DFT results

compound; symmetry; system; theory; calculated band gap [eV]; experimental value
RbKNb2O6; Pm, monoclinic; -; r2SCANh; 3.6; -
RbKO; R-3m, rhombohedral; -; r²SCAN; 2.0; -
Ba3Pb4Te7; R3, rhombohedral; -; HSE06; 2.3; -
LuOs; Fm-3m, cubic; treated as non-magnetic; r²SCAN; 0.0; -
HfNbGaC; R3m, rhombohedral; -; r²SCAN; 0.0; -
HgRu2O6; P-31m, trigonal; -; r²SCAN; 0.2; -
BaLu2ThO6; Pmn21, orthorhombic; -; HSE06; 5.8; -
Li3H(NH2)2; P1; -; r²SCAN; 4.2; -
RbScI3; Pnma, orthorhombic; -; r2SCAN+rVV10; 0.0; -
BaHI; P4/nmm, tetragonal; -; PBE; 2.8; -
ZnAl2SiP4; I-4, tetragonal; -; HSE06; 2.0; -
CuAlS2; Cmmm, orthorhombic; -; HSE06; 2.8; CuAlS2 (chalcopyrite, I-42d): band gap 3.5 eV
LiYSn; P63mc, hexagonal; -; HSE06; 0.0; -
Bi4GeS7; P-3m1, trigonal; -; HSE06; 1.3; -
CsAgTiO3; C2/c; -; HSE06; 3.2; -
NaSeO3; P21/m, monoclinic; -; HSE06; 5.4; -